## MnZnSe2 in P3m1, No. 156, (11-20) face, 8.1 Å film
PBEsol results
maximum atom-resolved spin moment: 4.200 Bohr magnetons

## 2H-VS2 in P63/mmc, No. 194, isolated sheet, 4 layers
PBE+D3(BJ) results
near-Fermi-level density of states (DOS, window half-width ≈ 0.2 eV): 0.398 states/eV per atom
spin polarization around the Fermi energy: -28.33 %
maximum atom-resolved spin moment: 0.775 Bohr magnetons

## MnFe2Ge in R-3m, No. 166, Ge(Mn)[0] defect, 32-atom cell, from the pure elements
PBE results
remark: doubtful
energy of formation: 0.40 eV

## CuZn2As2O8 in P-1, (001) surface, 12.6 Å film
PBE+D3(BJ) results
net magnetization: 0.08 Bohr magnetons per atom

## Cd2STe in P3m1
HSEsol results
calculated Eg: 0.81 eV

## SnSSe in Pm, sheet, 1 layer
HSE06@PBE results
calculated minimum vertical band gap: 1.653 eV

## GeSiO4 in C2221
HSE06 results
calculated Eg: 5.96 eV

## K3NaCr2O8 in P-3m1, No. 164, V(Cr)[0] defect, 28-atom cell
PBE results
mean outward displacement of first-shell atoms from the defect site: -0.342 Å
largest displacement magnitude among host-lattice atoms: 0.567 Å